First-principles data

compound, symmetry, theory, bulk elastic modulus [GPa]
TiCu3Al2, "P4/mmm, #123", HSE06 hybrid DFT, 126
MgRuIrGe, "F-43m, #216", PET-OMat-S (machine-learned potential), 187
ordered Ga2S2Te0.5Se0.5, "Imm2, #44", MACE-MPA-0+D3(BJ) (machine-learned potential), 30
Zr2V2CN3, "Cmmm, #65", DFT (PBEsol), 263
YPt6B2, "P6/mmm, #191", SevenNet-0 (machine-learned potential), 179
InAl3N2As2, P3m1, PET-MAD-S 1.6 (machine-learned potential), 98
Ba2CoAuN, "P4/mmm, #123", HSE06 hybrid DFT, 64
Pt5Li, "C2/m, #12", DFT (PBEsol), 228
Hg3S2Te, "P3m1, #156", DFT (PBEsol), 51
ordered MgAuAl0.25Ga0.75, "P-43m, #215", DFT (PBEsol), 79
Mo3Bi, "Pm-3n, #223", DFT (PBEsol), 215
AgHg2InSe3S, "Cm, #8", PET-OMat-S+D3(BJ) (machine-learned potential), 47
Nb6C3N2, "C2/m, #12", DFT (PBEsol), 271
ordered Mg0.25Zn0.75Se, "Pm, #6", HSE06 hybrid DFT, 58
NaSnAs, P63mc, PET-MAD-S 1.6+D3(BJ) (machine-learned potential), 33
ordered CaSi0.5Ge1.5O5, "P-1, #2", DFT (PBEsol), 135